the intermediate state of parallel-stacked bilayer InSe midway between the AbbA BccB and AbbA CaaC configurations (with +1% biaxial strain applied, stacking notation starts at the bottom, capitals mark anions) was studied in rev-vdW-DF2 (remark: not checked against measurements; sensitive to the choice of valence shells), where its total energy relative to the AbbA BccB-stacked bilayer equals 21.18 meV per unit cell and its interlayer gap Δz between the interfacial atomic planes equals 3.135 Å.